DFT results

compound; system; method; remark; EB(Hf 4f7/2) (adsorbate-free surface E_vac = 0, calibrated to one experimental line) [eV]
hydroxylated (001) surface of monoclinic HfO₂ with 7.6 bridging OH groups per nm²; "surface Hf atom (bonded to 6 O, and to Cl of the adsorbate; 1.2 Å below the adsorbate-free surface's top heavy atom) beside intact adsorbed Cl2, adsorbate coverage of 0.95 per nm²"; PBEsol ΔSCF on r2SCAN+rVV10 geometries; "its lab check passed, but had no case like this; its calibration, in a metal, may not carry over; less sure for a transition metal in a compound"; 21.07